InGaSe2 (space group P3m1, No. 156), aluminum dopant on a gallium site (Al_Ga) (site 2 of 2), 1 in 8; PET-OMat-S+D3(BJ) (machine-learned potential); substitutional energy -0.2 eV